[r2SCAN] PaTc2Ga (space group P4/mmm, no. 123): interband imaginary permittivity ε″ at 0.5 eV = 53, interband imaginary permittivity ε″ at 0.75 eV = 47, interband imaginary permittivity ε″ at 1 eV = 27, interband imaginary permittivity ε″ at 1.25 eV = 17, interband imaginary permittivity ε″ at 1.5 eV = 20, interband imaginary permittivity ε″ at 2 eV = 22